Cd2ZnSe3 in I-4m2, No. 119 | LDA | volume: 25 Å³ per atom
otavite (CdCO3) in R-3c, +1.5% uniaxial strain along [0001] | HSE06 | theoretical band gap: 4.8 eV